DFT results

We ran r²SCAN on an O atom (bonded to 1 In, 1 Ga and 2 Zn; 2.55 Å from the defect) at interstitial H (charge -1; as H on metal; nearest metals Zn at 1.8 Å, Zn at 2.0 Å, Ga at 2.0 Å, Ga at 2.8 Å and Zn at 3.1 Å) in amorphous InGaZnO4 (cooled at 3 K/ps) (remark: such values missed their lab check; a learned potential made the glass; usually not the lowest form at this charge) and found that its ¹⁷O quadrupole coupling constant (C_Q) is 1.97 MHz and its quadrupole asymmetry parameter η is 0.06.